LaPt (Cmcm): calculated and measured properties

Band gap. Calculations give 0.00 eV with optB88-vdW, 0.00 eV with GGA-PBEsol, 0.00 eV with WC, 0.00 eV with HISS, 0.00 eV with GAM, 0.00 eV with GGA-PBE, 0.00 eV with r2SCAN meta-GGA, 0.00 eV with HSE06 hybrid DFT, 0.00 eV with PW91, 0.00 eV with SCAN, 0.00 eV with r2SCAN+rVV10 and 0.00 eV with OFR2. Experiment gives 0 eV (a metal, no gap).

Formation energy. Calculations give -1.192 eV/atom with vdW-DF3-opt2, -1.224 eV/atom with HSE06+D3, -1.115 eV/atom with DFT-LDA, -1.082 eV/atom with MS2, -1.395 eV/atom with BLYP, -1.255 eV/atom with r2SCAN+D4, -1.105 eV/atom with PBE+D3, -1.204 eV/atom with MACE-MPA-0 (a learned potential that was trained on PBE), at its own relaxed structure and not DFT's, -1.12 eV/atom with the RPA on formation and cohesion (on r2SCAN's orbitals), -1.274 eV/atom with r2SCAN meta-GGA, -1.281 eV/atom with HSE06 hybrid DFT, -1.434 eV/atom with vdW-DF2, -1.112 eV/atom with GGA-PBEsol and -1.165 eV/atom with GGA-PBE. Experiment gives -199 kJ/mol, or -1.03 eV/atom (formation enthalpy, 298 K, high temperature calorimetry).